DFT results

| Compound | Space group | Functional | Relative contribution of phonon coherences to the lattice thermal conductivity at 300 K (BTE, r2SCAN+U) [%] | κ$_{lat}$ anisotropy ratio (max/min) at 300 K from BTE calculations using r2SCAN with a Hubbard U correction | κ$_{lat}$ along the lowest-conductivity axis (T = 300 K, BTE, r²SCAN+U) [W/(m·K)] | Average frequency-normalised phonon broadening at 300 K from r2SCAN+U Boltzmann transport calculations [%] | Orientation-averaged phonon thermal conductivity at T = 300 K from r²SCAN+U Boltzmann transport calculations [W/(m·K)] |
|---|---|---|---|---|---|---|---|
| LuCuO3 | Pnma | Boltzmann equation in r2SCAN+U | 4.43 | 2.03 | 5.01 | 1.57 | 7.12 |